| crystal | symmetry | system | theory | remark | result |
|---|---|---|---|---|---|
| thermal ALD of Ti5Si3 on Si/Ti-terminated Ti5Si3(0001) from Ti(C6H6)2, then SiH4, then H2 | - | doses: 10 Pa for 2 s then 100 Pa for 10 s then 100 Pa for 10 s, with 5 s purges | a mean-field microkinetic model on r2SCAN+rVV10//rev-vdW-DF2 (worse than guessing on published processes) | this model missed its lab check; growth from the precursor alone may be false; the model has no sink for the precursor's carbon, so any that stays limits growth; no growth of Ti5Si3, with solid SiC favoured; that may be false, as this functional puts deposition too far uphill | net Si GPC at 300 °C 0.00 atoms/nm²; net Ti GPC at 300 °C 0.00 atoms/nm²; net Si GPC at 400 °C 0.00 atoms/nm²; net Ti GPC at 400 °C 0.00 atoms/nm² |
| 0.25 ML O(hcp)/Ru(0001)-(2×2) | - | C atom (bonded to 3 H and Si) of intact adsorbed SiMeCl3, adsorbate coverage of 0.99 per nm² | PBEsol ΔSCF on r2SCAN+rVV10 geometries | not checked against measurements; at best metastable, as a reacted form is lower | core-level C 1s binding-energy shift (relative to C bonded to 3 H and Si in gaseous SiMeCl3, after adding the adsorbate-free surface's work function) -0.95 eV |
| the reaction HF* → F* + H* on Ru/Si-terminated CsCl-type RuSi(110) precovered with 14.4 F per nm² | - | 0.97 nm² cell | harmonic transition-state theory on rev-vdW-DF2 | this method missed its lab check on clean surfaces' barriers; the surface itself rearranges; the layer rearranges into a lower form than its reference; an adsorbed state may be short-lived; the layer has a lower arrangement that the search missed; counts from the reactant's rearranged layer; the search may have missed a lower arrangement of the layer; may include a further rebuilding of the surface; the layer is metastable | lg(k_fwd/s⁻¹) at 200 °C -1.4; lg(k_fwd/s⁻¹) at 300 °C 1.1; lg(k_fwd/s⁻¹) at 400 °C 2.9 |
| Mn in place of Co at the CoSi(001) (B20) / TiN(111) (Ti-terminated) coincidence interface | - | solute coverage 1 atom per 1.15 nm², 6:15 coincidence cell, 0° rotation, TiN strained 1.5% and -2.4% | r2SCAN | this method missed its lab check; an idealized interface, with no sites tried inside the TiN; r2SCAN probably overstates its magnetism; the host has moments that may be an artifact; the interface was relaxed in a higher electronic state; the conductor would break within itself first | Rice-Wang change in cleavage work per impurity atom (negative when embrittling), impurity left on the CoSi side of the cleaved interface 0.40 eV; ΔW_sep (solute on the CoSi fracture surface) 0.06 J m-2 |
| C adatom on the Ni-terminated (100) facet of δ-Ni2Si, with lattice parameters b < a < c and 5.7 CO per nm² preadsorbed | - | supercell area of 1.05 nm² | rev-vdW-DF2 | this method missed its lab check on clean surfaces | formation energy referenced to gas-phase CH4 and H2 2.95 eV; shift in adsorption energy vs. the clean surface (positive if weaker) 0.46 eV |
| F-decorated α-quartz SiO2(0001) (9.7 per nm²) after adsorption of 2.8 HF per nm² | - | reaction HF(g) → HF(surface, split or whole), 1.44 nm² supercell | RPBE//r2SCAN+rVV10 | not checked against measurements; a rebuilt layer, which a real surface needn't reach | coverage-averaged reaction energy, 0 → this coverage -0.32 eV; avg. reaction energy, initial coverage 1.4 nm⁻², final coverage as stated -0.35 eV |
| monoclinic HfO2 | - | nearest-neighbor Sc_Hf–S_O pair, q = +3, 3-coordinate O site, point group C1 | HSE06 at r2SCAN's lattice | - | average S–O bond length over 2 bonds to the defect S 1.628 angstrom |
| Mo2C | Pbcn | Zr_Mo center | PBEsol on r2SCAN geometries | not checked against measurements | dissolution energy of Zr with elemental bulk Zr and Mo as reference states -0.78 eV |
| reaction AlI3* → AlI2* + I* on Al-terminated γ-TiAl(110) precovered with 3.7 CH3CH(CH3)O per nm² | - | supercell area of 1.37 nm² | harmonic transition-state theory on r2SCAN+rVV10//rev-vdW-DF2 | the same calculation in rev-vdW-DF2 missed its lab check on clean surfaces' barriers; the surface itself rearranges; the layer rearranges into a higher form than its reference, and a lower one may exist; it may split as it lands; the saddle has no imaginary mode on a rigid slab; the search may have missed a lower arrangement of the layer; the barrier may be too low, as DFT didn't follow the whole path; an earlier saddle may be higher; the slab's lower magnetic state isn't used; may be too fast, as any rise to the separated fragments isn't counted | lg(k_fwd/s⁻¹) at 200 °C 9.6; lg(k_fwd/s⁻¹) at 300 °C 10.1; lg(k_fwd/s⁻¹) at 400 °C 10.4 |
| clean (111) surface of platinum | - | C atom (in CO; bonded to O, and to Pt of the surface) of reacted Mo(CO)6 (split into C5MoO5 (on Pt) and CO (on Pt)), adsorbate coverage of 0.94 per nm² | RPBE ΔSCF on r2SCAN+rVV10 geometries | its lab check passed, but had no case like this; other products may be lower | C 1s binding energy (referenced to the Fermi level, calibrated to one measured line) 286.43 eV |
| NbB2 | P6/mmm | F_i center, energetically preferred site, F with 1 neighboring B, referenced to F2 gas | r2SCAN | not checked against measurements; the real crystal is probably full of vacancies, unlike this ideal one | solution energy without ZPE correction 3.29 eV; solution energy E_sol including zero-point energy 3.35 eV |
| gas-phase ligand exchange between TaH3F2 and SiH4 to form TaH4F and SiH3F | - | - | ωB97X-D3(BJ) | - | 298 K reaction entropy at 1 bar 28.0 J/(mol K); reaction zero-point energy change ΔE_ZPE -3.9 kJ/mol |
| Ir(CH2CHCH2)(CO)3* dissociation to Ir(CH2CHCH)(CO)3* + H* on CH2CHCH2/Ir(211) with 2.2 CH2CHCH2 species/nm² | - | supercell area of 1.82 nm² | harmonic transition-state theory on rev-vdW-DF2 | this method missed its lab check on clean surfaces' barriers; it may split as it lands; may be too fast, as any rise to the separated fragments isn't counted | lg(k_fwd/s⁻¹) at 200 °C 7.6; lg(k_fwd/s⁻¹) at 300 °C 8.5; lg(k_fwd/s⁻¹) at 400 °C 9.1 |
| gaseous W(CO)4(NCMe) | - | name: (acetonitrile)tetracarbonyltungsten | ωB97M-V//ωB97X-D3(BJ) | not checked against measurements | ionisation energy (vertical) 7.74 eV; adiabatic ionization potential 6.93 eV; EA_vert 0.79 eV; vertical detachment energy (VDE) of the anion 2.07 eV |
| the reaction CH3CH(CH3)OH* → CH3CH(CH2)OH* + H* on Rh(111) precovered with 1.9 (MeCp) per nm² | - | 1.57 nm² cell | r2SCAN+rVV10//rev-vdW-DF2 | the same calculation in rev-vdW-DF2 missed its lab check on clean surfaces' barriers; any barrier to entering the layer is left out; the slab's lower magnetic state isn't used | TS energy vs. gas-phase reactant -0.19 eV |
| H-terminated Ge(111) (one H per surface Ge atom) | - | etch step (*Ge)GeH(OH)2 → *GeH + Ge(OH)2(g) (Ge(OH)2 leaving), cell area 1.25 nm² | HSE06-D3(BJ)//r2SCAN+rVV10 | not checked against measurements | ΔEr with products still adsorbed 0.68 eV |